At the SCAN level, SnPbGe₃Si₃ (Pm, monoclinic) shows a ΔE_mix vs. Amm2 Sn₂Ge₃Si₃ and Amm2 Pb₂Ge₃Si₃ of 2.386 meV/atom.